{"formula": "GaAlB2N4", "sg": "No. 38", "case": "+2% strain along the [100] axis, no transverse cell relaxation", "xc": "HSE06@PBE", "calculated band-gap energy [eV]": 4.47}